DFT results

[GGA-PBE] V2O5 (I4/mmm), on the lattice of Ta2O5: near-Fermi-level density of states (DOS, window half-width ≈ 0.2 eV) = 0.406 states/eV per atom
[GGA-PBE] Y2Li2MgSn (P3m1), on the lattice of Y2Ag2MgSn: near-Fermi-level density of states (DOS, window half-width ≈ 0.2 eV) = 0.892 states/eV per atom
[r²SCAN] Au3Sn (P-6m2): near-Fermi-level density of states (DOS, window half-width ≈ 0.2 eV) = 0.299 states/eV per atom, average electron speed at the Fermi level = 12.04 10⁵ m/s
[r2SCAN+SOC] BiO2 (P42/mnm): near-Fermi-level density of states (DOS, window half-width ≈ 0.2 eV) = 0.360 states/eV per atom
[r²SCAN] KSb2 (Fd-3m), on the lattice of KBi2 (remark: doubtful): near-Fermi-level density of states (DOS, window half-width ≈ 0.2 eV) = 0.829 states/eV per atom
[GGA-PBE] NbTeSe, sheet: near-Fermi-level density of states (DOS, window half-width ≈ 0.2 eV) = 0.676 states/eV per atom
[GGA-PBEsol] antiperovskite La3InN (Pm-3m), -3% biaxial strain in the (001) plane: near-Fermi-level density of states (DOS, window half-width ≈ 0.2 eV) = 0.509 states/eV per atom, E_strain = 25.88 meV per atom, direction-averaged in-plane stress σip (positive for tension) = -5.569 GPa
[GGA-PBEsol] AuCu4In3 (P-6m2): near-Fermi-level density of states (DOS, window half-width ≈ 0.2 eV) = 0.323 states/eV per atom